| Formula | Theory | Nearest-neighbour distance to Pt at the saddle point for the most facile hop [Å] | Height above the topmost atom of the clean surface at the saddle point of the lowest-barrier hop [Å] | Bader charge at the saddle point for the most favorable hop [e] | Magnitude of the adatom's Hirshfeld spin moment at the transition state of the lowest-barrier hop [Bohr magnetons] |
|---|---|---|---|---|---|
| Ag adatom on Pt(100) | r²SCAN+rVV10 | 2.62 | 2.17 | 0.31 | 0.00 |